gaseous Co(iPr-amd)2, name: bis(N,N'-diisopropylacetamidinato)cobalt
functional: PBE0-D3(BJ)//ωB97X-D3(BJ)
remark: not checked against measurements
adiabatic ionization energy: 6.39 eV

gaseous Mn(EtCp)(OH), name: (ethylcyclopentadienyl)(hydroxo)manganese
functional: ωB97M-V//ωB97X-D3(BJ)
remark: not checked against measurements
adiabatic ionization energy: 7.42 eV
vertical electron affinity: 0.14 eV

gaseous Ir(vtms), name: (vinyltrimethylsilane)iridium
functional: ωB97M-V//ωB97X-D3(BJ)
remark: not checked against measurements
adiabatic ionization energy (the cation is rearranged): 6.02 eV

gaseous PhPO3H2, name: phenylphosphonic acid
functional: CCSD(T)//ωB97X-D3(BJ)
remark: not checked against measurements
adiabatic ionization energy: 9.35 eV